First-principles data

Q: What does rev-vdW-DF2//r2SCAN+rVV10 give for the reaction Hf(OtBu)4 → C16H35HfO4* + H* (by C-H scission; Hf(OtBu)4 = tetrakis(tert-butoxo)hafnium) at a full inhibitor layer of butanethiol (bound by BuSH → C4H9* + S* + ½ H2; 2.7 per nm²), less one molecule per cell, on W(110) (clean surface) (1.48 nm² surface unit cell) (remark: not checked against measurements)?
A: The transition-state energy referenced to the reactants at infinite separation is -0.19 eV, the reaction barrier from the adsorbed state is 0.84 eV, the ΔETS = ETS(with inhibitor) − ETS(without inhibitor), best site on each surface is 2.04 eV and the E(adsorbed products) − E(separated reactants) is -1.26 eV.

Task: estimate the HSE06-D3(BJ)//r2SCAN+rVV10 result for the reaction O-H* + AlEt3 → O-AlEt2* + C2H6 (AlEt3 = triethylaluminium) at a full inhibitor layer of (dimethylamino)trimethylsilane (bound by SiMe3(NMe2) + H* → SiC3H9* + C2H7N; 2.8 per nm²), less one molecule per cell, on a-SiO2 slab with 4.1 surface OH per nm² (1.45 nm² surface unit cell) (remark: not checked against measurements; one patch of a glass that a learned potential made; the slab has a lower form).
Answer: transition-state energy referenced to the reactants at infinite separation -0.38 eV, reaction barrier from the adsorbed state 0.69 eV, ΔETS = ETS(with inhibitor) − ETS(without inhibitor), best site on each surface 0.63 eV, E(adsorbed products) − E(separated reactants) -2.83 eV and reaction energy to the fully separated products, referenced to the separated reactants -2.49 eV

Task: estimate the r2SCAN+rVV10 result for the reaction NiCp2 → C10H9Ni* + H* (by C-H scission; NiCp2 = bis(cyclopentadienyl)nickel) on Ru(0001) (clean surface) (1.01 nm² surface unit cell) (remark: this method missed its lab check on barriers; crowded by its periodic images).
Answer: transition-state energy referenced to the reactants at infinite separation -3.74 eV

Q: What does r2SCAN+rVV10 give for the reaction benzotriazole → C6H4N3* + H* (by N-H scission) on a-Al2O3 slab with 7.2 surface OH per nm² (1.11 nm² surface unit cell) (remark: this method missed its lab check on barriers; a higher saddle may lie on the way; one patch of a glass that a learned potential made; other bonds change too; the slab has a lower form)?
A: The transition-state energy referenced to the reactants at infinite separation is -1.02 eV.